When Ag2MnSnBr6 in No. 148 is calculated with r2SCAN+U+rVV10, the formation energy is -0.8 eV per atom. When Sr2ZnGe2Si in No. 194 is calculated with r²SCAN, the formation energy is -0.6 eV per atom. When V2Ni9Ga in No. 123 is calculated with r²SCAN, the formation energy is -0.2 eV per atom. When ScTaRh2Sb2 in No. 31 is calculated with r²SCAN, the formation energy is -0.9 eV per atom.